Simulation summary

| compound | symmetry | method | computed smallest vertical gap relative to the band gap Eg, both from DD-RSH-CAM [eV] |
|---|---|---|---|
| LaSbO4 | P21/c | DD-RSH-CAM with spin-orbit coupling | 0.02 |
| tetragonal zinc carbodiimide | No. 122 | DD-RSH-CAM with spin-orbit coupling | 0.43 |
| monoclinic HfNaCsTe3 | No. 15 | DD-RSH-CAM with spin-orbit coupling | 0.03 |
| tetragonal copper magnesium tin selenide | No. 82 | DD-RSH-CAM with spin-orbit coupling | 0.00 |
| MgZn2Se3 | Cc | DD-RSH-CAM with spin-orbit coupling | 0.00 |
| monoclinic ditantalum pentoxide | No. 5 | DD-RSH-CAM with spin-orbit coupling | 0.52 |